* Si(100)-(2×1), with one F on each dimer atom, etch step (*Ge)(*Si)(*SiF)SiF + HF(g) → (*Si)(*SiF)SiF2 + *GeH (HF breaking the Si-Ge back bond; Ge in place of one of the site's Si neighbours), 1.18 nm² cell: transition-state theory on rev-vdW-DF2//r2SCAN+rVV10 (remark: r2SCAN+rVV10 missed its lab check on barriers) log₁₀[r(1 Torr, 25 °C)/s⁻¹] for reaction from the gas phase (r per free site) -13.9, log₁₀[r(1 Torr, 250 °C)/s⁻¹] for reaction from the gas phase (r per free site) -6.7, log₁₀[r(1 Torr, 600 °C)/s⁻¹] for reaction from the gas phase (r per free site) -2.7, log₁₀[k(25 °C)/s⁻¹] for reaction from the adsorbed complex -9.6, log₁₀[k(250 °C)/s⁻¹] for reaction from the adsorbed complex -0.3, log₁₀[k(600 °C)/s⁻¹] for reaction from the adsorbed complex 4.6